DFT results

crystal	system	theory	remark	ΔE_B(O 1s) with respect to the pristine-film O average [eV]
amorphous form of InGaZnO4	O atom (neighbours Ga at 1.81 Å (which has 4 O), Ga at 1.81 Å (4 O), In at 2.46 Å (5 O); 2.62 Å from the defect) at interstitial H (charge -1; as H on metal; nearest metals In at 1.9 Å, In at 2.0 Å, Ga at 3.2 Å, Ga at 3.3 Å and Ga at 3.4 Å)	LAK ΔSCF on r2SCAN geometries	not checked against measurements; a learned potential made the glass; usually not the lowest form at this charge; includes a lasting rearrangement of the glass; without the cell's charged background, about 0.2 eV higher per unit of positive charge	0.20